We ran r²SCAN on Bi2CaSr2 (Cmc21) (remark: doubtful: it relaxed to a cell whose proportions differ from the given one's by over 8%) and found that its frequency of the lowest Γ-point optical mode (negative values denote imaginary frequencies) is 42.83 cm^-1.

We ran SevenNet-l3i5+D3(BJ) (machine-learned potential) on Ga6Ca4O12S (I-43m) and found that its frequency of the lowest Γ-point optical mode (negative values denote imaginary frequencies) is 51.77 cm^-1.

When GaAu4Mg3 (P4/mmm) is calculated with GGA-PBEsol, the frequency of the lowest Γ-point optical mode (negative values denote imaginary frequencies) is 28.29 cm^-1.

When Cd2CaO3 (Cmmm) is calculated with GGA-PBEsol, the frequency of the lowest Γ-point optical mode (negative values denote imaginary frequencies) is -214.5 cm^-1.

When Hf3Pb2CaO9 (Cmmm) is calculated with MACE-MPA-0 (machine-learned potential), the frequency of the lowest Γ-point optical mode (negative values denote imaginary frequencies) is -147.3 cm^-1.

We ran HSE on La4SbP2Se (P2/m) and found that its frequency of the lowest Γ-point optical mode (negative values denote imaginary frequencies) is 79.57 cm^-1.

When AgMgCl3 (P-31m) is calculated with GGA-PBEsol, the frequency of the lowest Γ-point optical mode (negative values denote imaginary frequencies) is 33.92 cm^-1.

We ran r²SCAN on uranium trialuminide (Pm-3m) (+1.5% axial strain in the [001] direction) (remark: not the ground state; doubtful) and found that its frequency of the lowest Γ-point optical mode (negative values denote imaginary frequencies) is 160.3 cm^-1.

When MnFe2PtPd2 (P2/m) is calculated with PET-OMat-S (machine-learned potential) (remark: not the ground state), the frequency of the lowest Γ-point optical mode (negative values denote imaginary frequencies) is 57.90 cm^-1.

When C14H8S6 (P21/c) (3 GPa) is calculated with HSE06+D3(BJ) (remark: doubtful: the cell isn't fully relaxed), the frequency of the lowest Γ-point optical mode (negative values denote imaginary frequencies) is 20.70 cm^-1.

When BaKAs (F-43m) is calculated with LDA, the frequency of the lowest Γ-point optical mode (negative values denote imaginary frequencies) is 109.6 cm^-1 and the n_e − n_o is 0.000.

We ran SevenNet-0 (machine-learned potential) on Ca2HfTiO6 (I4/m) and found that its frequency of the lowest Γ-point optical mode (negative values denote imaginary frequencies) is -136.7 cm^-1.

When Cd2Mg5S7 (R3m) is calculated with PET-OMat-S (machine-learned potential), the frequency of the lowest Γ-point optical mode (negative values denote imaginary frequencies) is 29.24 cm^-1.

When In4BiAs2Sb (P-4m2) is calculated with MACE-MPA-0 (machine-learned potential), the frequency of the lowest Γ-point optical mode (negative values denote imaginary frequencies) is 33.18 cm^-1.

We ran GGA-PBEsol on ZnCd2Mg3Se6 (P3m1) and found that its frequency of the lowest Γ-point optical mode (negative values denote imaginary frequencies) is 24.14 cm^-1.

When Al6PtCu3Ru2 (P4/mmm) is calculated with PET-OMat-S (machine-learned potential), the frequency of the lowest Γ-point optical mode (negative values denote imaginary frequencies) is 54.88 cm^-1.

When NiPdScMg (F-43m) is calculated with r²SCAN, the frequency of the lowest Γ-point optical mode (negative values denote imaginary frequencies) is 116.3 cm^-1.

When Zn4CoRu3La2 (P-4m2) is calculated with GGA-PBEsol, the frequency of the lowest Γ-point optical mode (negative values denote imaginary frequencies) is -73.79 cm^-1.

We ran HSE on Al2In (I4/mmm) (remark: doubtful: it relaxed to a cell whose proportions differ from the given one's by over 8%) and found that its frequency of the lowest Γ-point optical mode (negative values denote imaginary frequencies) is 57.42 cm^-1.

When InCo2Y2 (Immm) is calculated with PET-OMat-S (machine-learned potential), the frequency of the lowest Γ-point optical mode (negative values denote imaginary frequencies) is 110.1 cm^-1.

When Zn2Na2SbAs (P-4m2) is calculated with GGA-PBEsol, the frequency of the lowest Γ-point optical mode (negative values denote imaginary frequencies) is 58.88 cm^-1.

We ran SevenNet-0 (machine-learned potential) on L10 NiFe (P4/mmm) (8 GPa) and found that its frequency of the lowest Γ-point optical mode (negative values denote imaginary frequencies) is 193.1 cm^-1.

When Ga4Ti2Hf (Immm) is calculated with MACE-MPA-0 (machine-learned potential), the frequency of the lowest Γ-point optical mode (negative values denote imaginary frequencies) is 78.88 cm^-1.

When TiScNO2 (Imma) is calculated with GGA-PBEsol, the frequency of the lowest Γ-point optical mode (negative values denote imaginary frequencies) is -298.9 cm^-1, the R at 589 nm is 34.58 %, the 589 nm refractive index is 3.629, the 589 nm extinction coefficient is 0.872, the 193 nm refractive index is 2.053 and the 193 nm extinction coefficient is 1.740.

We ran GGA-PBEsol on Ni5CuAl4 (P4/mmm) and found that its frequency of the lowest Γ-point optical mode (negative values denote imaginary frequencies) is 96.68 cm^-1.

When Al5NiPdSr (Imm2) is calculated with GGA-PBEsol, the frequency of the lowest Γ-point optical mode (negative values denote imaginary frequencies) is 91.63 cm^-1.

When Pd4La2As3Sb (P-4m2) is calculated with PET-OMat-S (machine-learned potential), the frequency of the lowest Γ-point optical mode (negative values denote imaginary frequencies) is 26.78 cm^-1.

We ran PET-MAD-S 1.6 (machine-learned potential) on Ga4N2PSb (Amm2) and found that its frequency of the lowest Γ-point optical mode (negative values denote imaginary frequencies) is 65.52 cm^-1.

When TlSeS (P21/c) is calculated with PET-MAD-S 1.6 (machine-learned potential), the frequency of the lowest Γ-point optical mode (negative values denote imaginary frequencies) is 29.44 cm^-1.

When Sn3NiAg2La3 (P-62m) is calculated with MACE-MPA-0 (machine-learned potential), the frequency of the lowest Γ-point optical mode (negative values denote imaginary frequencies) is 62.45 cm^-1.

When C7H11NO4 (P21) is calculated with rVV10, the frequency of the lowest Γ-point optical mode (negative values denote imaginary frequencies) is 35.02 cm^-1.

We ran r²SCAN on AlLiCu4 (C2/m) and found that its frequency of the lowest Γ-point optical mode (negative values denote imaginary frequencies) is 122.7 cm^-1.